rev-vdW-DF2 gives an ordered monolayer of the phosphonic acid C12H27O3P (R-PO(OH)2 → RPO3H* + ½ H2, R = dodecyl) on clean Ag(111) (packing density 3.47 molecules/nm², 1 per supercell) (remark: this kind of calculation missed its lab check) a monolayer thickness (from the uncoated surface's top atom to the molecules', not counting H) of 12.4 Å.
r²SCAN+rVV10 predicts that CF₂ adsorbed on the clean InP(110) surface (adsorbed without dissociation, 0.68/nm²) (remark: a bond of the surface opens) has a shortest bond from adsorbate C to surface In of 2.20 Å, a shortest bond from adsorbate C to surface P of 1.89 Å and a largest change in C-F bond length on adsorption of 0.117 Å.
LAK on r²SCAN geometries predicts that an In atom (neighbours O at 2.01, 2.04, 2.12 and 2.14 Å; nearest metal Zn at 2.90 Å; 4.53 Å from the defect) at an O vacancy (charge +1; the missing O was bonded to 1 In, 1 Ga and 2 Zn; nearest metals Ga at 1.8 Å, In at 2.3 Å, Zn at 2.3 Å, Zn at 2.5 Å and Zn at 3.4 Å) in In-Ga-Zn oxide (amorphous, 4:1:1 metal atomic ratio) (remark: a learned potential made the glass; it may ionize in a larger cell; this form is never the stable one in HSE06) has a net s spin on the atom (in its PAW sphere) of 0.003 electrons, a net p spin on the atom (in its PAW sphere) of 0.002 electrons and a net d spin on the atom (in its PAW sphere) of 0.001 electrons.
HSE06 on r²SCAN geometries gives an O atom (bonded to 2 In, 1 Ga and 1 Zn; 2.89 Å from the defect) at interstitial H (charge +1; as a hydroxyl; nearest metals In at 2.6 Å, Zn at 2.7 Å, In at 2.7 Å, Ga at 2.7 Å and In at 2.8 Å) in In-Ga-Zn oxide (amorphous, 3:1:1 metal atomic ratio) (remark: such values missed their lab check; a learned potential made the glass; the sign means little, as η is near 1) a quadrupole coupling C_Q of ¹⁷O of 2.51 MHz.